| crystal | symmetry | theory | result |
|---|---|---|---|
| Li3EuMnN3 | R-3 | hybrid DFT (HSE06) | calculated smallest direct gap 1.15 eV |
| Na2SnSiS4 | Pmn21 | hybrid DFT (HSE06) | calculated smallest direct gap 3.09 eV; calculated SOC-corrected band gap 2.84 eV; calculated minimum direct band gap with spin-orbit coupling 2.97 eV |
| Mg2GeTe4 | Pnma | r²SCAN+rVV10 | calculated smallest direct gap 0.81 eV; calculated SOC-corrected band gap 0.51 eV |
| Cs2Zn3NpF12 | R-3m | DFT (r2SCAN) | calculated smallest direct gap 1.68 eV; calculated SOC-corrected band gap 1.86 eV |
| CsK3ZnBi2 | P63/mmc | hybrid DFT (HSE06) | calculated smallest direct gap 1.08 eV; calculated SOC-corrected band gap 0.61 eV; calculated minimum direct band gap with spin-orbit coupling 0.61 eV |
| CH4N2S | Pmc21 | hybrid DFT (HSE06) | calculated smallest direct gap 4.48 eV; calculated SOC-corrected band gap 4.47 eV |
| Na2TlPuCl8 | P2/m | hybrid DFT (HSE06) | calculated smallest direct gap 1.97 eV |
| AgMnSe2 | Pm | hybrid DFT (HSE06) | calculated smallest direct gap 1.06 eV |